## matlockite-type BaFBr (P4/nmm), +2.4% uniaxial strain along [110], other dimensions held
PET-OMat-S (machine-learned potential) results
energy difference ΔE with respect to the unstrained lattice: 2.726 meV atom⁻¹
uniaxial stress (+ tensile, − compressive): 1.333 GPa

## LaIn₂Sn (P4/mmm, No. 123), +1.5% biaxial strain in the (110) plane, other dimensions held
PBE results
energy difference ΔE with respect to the unstrained lattice: 4.391 meV atom⁻¹
mean biaxial stress (tension positive): 1.643 GPa

## ordered GaTe₀.₅Se₀.₅, ultrathin sheet, +0.5% biaxial strain in its plane
PET-OMat-S (machine-learned potential) results
energy difference ΔE with respect to the unstrained lattice: 0.413 meV atom⁻¹
mean in-plane 2D stress (positive = tensile): 0.381 N/m

## NbO (Pm3̄m, No. 221), -2% biaxial strain in the (001) plane
MACE-MPA-0 (machine-learned potential) results
energy difference ΔE with respect to the unstrained lattice: 17.77 meV atom⁻¹
mean biaxial stress (tension positive): -11.82 GPa

## CeCu2Ge2 (I4/mmm), +1.5% biaxial strain in the (001) plane
PET-OMat-S (machine-learned potential) results
energy difference ΔE with respect to the unstrained lattice: 2.870 meV atom⁻¹
mean biaxial stress (tension positive): 1.621 GPa

## SnF₂ (P4₁2₁2, No. 92), -1.6% uniaxial strain along [100]
PBE results
energy difference ΔE with respect to the unstrained lattice: 0.124 meV atom⁻¹
uniaxial stress (+ tensile, − compressive): -0.115 GPa

## Li₂PbSn (P4/mmm, No. 123), +1.5% uniaxial strain along [110]
MACE-MPA-0 (machine-learned potential) results
energy difference ΔE with respect to the unstrained lattice: 0.351 meV atom⁻¹
uniaxial stress (+ tensile, − compressive): 0.328 GPa

## zinc blende ZnS, +2% biaxial strain in the (001) plane, other dimensions held
Stillinger-Weber (force field) results
energy difference ΔE with respect to the unstrained lattice: 7.500 meV atom⁻¹
mean biaxial stress (tension positive): 2.910 GPa

## ordered V₅Sn₁.₅Si₁.₅ (P6̄2m, No. 189), -2.4% biaxial strain in the (10-10) plane
r2SCAN results
remark: doubtful
energy difference ΔE with respect to the unstrained lattice: 15.64 meV atom⁻¹

## LiCaSb (P4/nmm, No. 129), +2% biaxial strain in the (001) plane
WC results
energy difference ΔE with respect to the unstrained lattice: 4.399 meV atom⁻¹
mean biaxial stress (tension positive): 1.386 GPa

## alpha-quartz SiO2 (P3221), +2.4% biaxial strain in the (0001) plane, other dimensions held
Vashishta (force field) results
energy difference ΔE with respect to the unstrained lattice: 3.820 meV atom⁻¹
mean biaxial stress (tension positive): 1.932 GPa

## RuPd₂Co₃Si₃ (Amm2, No. 38), +0.75% shear strain between [001] and [100]
PET-OMat-S (machine-learned potential) results
energy difference ΔE with respect to the unstrained lattice: 0.221 meV atom⁻¹
shear stress: 0.725 GPa